According to r2SCAN, RbBiO2 (C2/c) (remark: without LO-TO splitting) has a top optical phonon of 553 cm⁻¹.
According to r2SCAN, BaP₂O₅F₂ (C2, monoclinic) has a volume of 14.1 Å³ per atom.
At the PBEsol, at 300 K with vibrations level, Al4ZrN5 (R3m) shows a volume at 300 K with vibrations by PBEsol of 10.96 Å³ per atom.
According to r2SCAN, berlinite-type gallium(III) phosphate (remark: without LO-TO splitting) has a top optical phonon of 1187 cm⁻¹.
At the r2SCAN level, Na₃AuHg₂Pb₂ (C2/m, monoclinic) shows an energy of formation of -0.18 eV per atom.
At the HSE06 level, NaPOS2 (P21) shows a calculated band gap of 5.07 eV.
According to r2SCAN, Li₄Zn₃O₅ (C2, monoclinic) has a volume of 10.0 Å³ per atom.
At the PBEsol, harmonic level, YAg₃Zn₂ (P6/mmm, hexagonal) (element: Y) shows a lowest optical phonon at Γ (negative if imaginary) by PBEsol of 27 cm⁻¹, a highest phonon at Γ without the LO shift by PBEsol of 233 cm⁻¹, a lowest phonon among the waves that double the cell (negative if imaginary) by PBEsol of -28 cm⁻¹, a most imaginary phonon (negative, or 0 if there is none) by PBEsol of -28 cm⁻¹ and a top of the phonon spectrum by PBEsol of 262 cm⁻¹.
At the r2SCAN+rVV10 level, InCrS₂ (Cm, monoclinic) shows a net moment of 0.00 μB per atom.
At the isotropic Eliashberg theory in PBEsol level, LaCd₂ (P6/mmm, hexagonal) shows a superconducting temperature by isotropic Eliashberg theory of 2.5 K.
At the LDA level, potassium sulfhydrate (P4/nmm, tetragonal) shows a depth of absorption at 30.4 nm by TDDFT of 76.1 nm, a depth of absorption at 58.4 nm by TDDFT of 17.2 nm, a reflectance at 30.4 nm by TDDFT of 0.45 %, a reflectance at 58.4 nm by TDDFT of 2.2 % and a depth of absorption at 30.4 nm over that at 58.4 nm of 4.4.
According to r2SCAN, Rh₅CdZnIn₃₇ (P1, triclinic) has a net moment of 0.00 μB per atom.
At the a calculation of effective masses (r2SCAN on HSE06's structure, without spin-orbit coupling) level, inverse spinel magnesium thioindate (Imma, orthorhombic) shows a mean hole mass of 1.38 mₑ, a density-of-states mass of the electrons of 0.17 mₑ, an electron mass in the lightest direction of 0.15 mₑ, an electron mass in the heaviest direction of 0.20 mₑ, an electrons' distance to the next band at their edge of 0.48 eV and a density-of-states mass of the holes of 8.47 mₑ.
At the phonons alone in r2SCAN, at 300 K level, KBaIr₄Sb₄ (Cmmm, orthorhombic) shows a mean free path of electrons at 300 K in r2SCAN of 4.5 nm.
According to r2SCAN, for the best-conducting or the mean polarisation, YMgPdSn (F-43m) has an energy of the lowest plasmon for the best-conducting or the mean polarisation of 13.04 eV.
According to LDA against the same mixture, BaGe₃ (P6₃/mmc, hexagonal) (compare: mixture) has an energy in LDA above the mixture of its competing phases of -8 meV per atom.
At the r2SCAN+rVV10 level, Nb₂Au₃Cd₂ (I4/mmm, tetragonal) shows a density of 12.98 g/cm³, an energy above competing phases of 104 meV/atom, a cohesive energy of 4.05 eV/atom and a states at Fermi level of 0.65 per eV per atom.
According to r2SCAN+rVV10, CeCl₂F₆ (Imm2, orthorhombic) has a volume of 16.2 Å³ per atom.
According to G0W0 with the Bethe-Salpeter equation (from r2SCAN), MgPdF₆ (R-3, rhombohedral) has a calculated optical gap by G0W0 and the Bethe-Salpeter equation of 2.19 eV, an energy of the lowest direct exciton by G0W0 and the Bethe-Salpeter equation of 2.19 eV and a calculated binding energy of the exciton that the optical gap counts of 3.50 eV.
At the r2SCAN level, Li₅SbSe (P4/mmm, tetragonal) shows a calculated least direct gap of 1.84 eV.
According to r2SCAN+rVV10, Nb₅B₈Cl₂ (Immm, orthorhombic) has a highest plasma frequency of any direction of 5.80 eV and a difference between the highest and the lowest plasma frequency of 5.18 eV.
At the HSE06 level, α-quartz-type GaAsO4 (P3121) shows a calculated least direct gap of 5.49 eV.
At the r2SCAN level, RbLiCoH₅ (Pmmm, orthorhombic) shows a volume of 12.9 Å³ per atom.
According to HSE06, phosphoryl nitride (P3₂, trigonal) has a calculated band gap of 7.13 eV.